Simulation summary

- Ru(0001), with a quarter layer of O in hcp hollows (2×2), surface Ru atom (bonded to H, O and 9 Ru, and to As of the adsorbate; 1.0 Å below the adsorbate-free surface's top heavy atom; one of 2 alike) beside reacted AsH3 (split into As (on Ru) and 3 × H (on Ru)), coverage 0.99 per nm²: r²SCAN+rVV10 (remark: other products may be lower) ruthenium–hydrogen bond length 1.81 angstrom, ruthenium–oxygen bond length 2.06 angstrom, shortest Ru-Ru bond distance 2.66 angstrom, d_max(Ru–Ru) 2.82 angstrom, r(Ru_surf–As_ads) 2.46 angstrom